Nb<sub>3</sub>SbS<sub>6</sub> (space group R-3m, No. 166) was studied in r2SCAN+rVV10, where its magnetic moment equals 0.0 μB per atom.
Within r2SCAN, SiI4 (space group Pbcn) is found to have a magnetic moment of 0.0 μB per atom.
LaVAl<sub>2</sub> (space group P6<sub>3</sub>/mmc, No. 194) was studied in r2SCAN, where its magnetic moment equals 0.3 μB per atom.
Within r2SCAN, MnFe2 (space group I4/mmm) is found to have a magnetic moment of 0.0 μB per atom.
Within r2SCAN, Ca<sub>2</sub>WAl (space group Cmcm, No. 63) (remark: the magnetic order is undecided) is found to have a magnetic moment of 0.0 μB per atom.
Within r2SCAN, ScNb<sub>3</sub>O<sub>6</sub> (space group P-62m, No. 189) is found to have a magnetic moment of 0.0 μB per atom.
CaMn<sub>4</sub>C<sub>3</sub> (space group P4/mmm, No. 123) was studied in PBEsol, where its magnetic moment equals 0.0 μB per atom.
Within r2SCAN+rVV10, CO (space group Pnma, No. 62) is found to have a magnetic moment of 0.0 μB per atom.
In the lab, Fe2O3 (γ (maghemite)) shows a saturation moment per atom of 0.478 μB. post-perovskite Fe<sub>2</sub>O<sub>3</sub> (space group Cmcm, No. 63) was studied in r2SCAN+U, where its magnetic moment equals 0.0 μB per atom.
Within r2SCAN, Ag3ScGeO5 (space group Cmc21) is found to have a magnetic moment of 0.0 μB per atom.
YMo<sub>4</sub>N<sub>5</sub> (space group Pm, No. 6) was studied in r2SCAN, where its magnetic moment equals 0.0 μB per atom.
Within r2SCAN, W<sub>3</sub>IrC<sub>2</sub> (space group P-6m2, No. 187) is found to have a magnetic moment of 0.0 μB per atom.
Within r2SCAN+U+rVV10, VF<sub>4</sub> (space group I4/mmm, No. 139) is found to have a magnetic moment of 0.0 μB per atom.
RhTiS3 (space group P-31m) was studied in r2SCAN+rVV10, where its magnetic moment equals 0.0 μB per atom.
Within r2SCAN, AuInGa<sub>2</sub>O<sub>6</sub> (space group Cmmm, No. 65) is found to have a magnetic moment of 0.0 μB per atom.
Within r2SCAN, Cu<sub>2</sub>Mg<sub>2</sub>O<sub>3</sub> (space group Cmm2, No. 35) is found to have a magnetic moment of 0.0 μB per atom.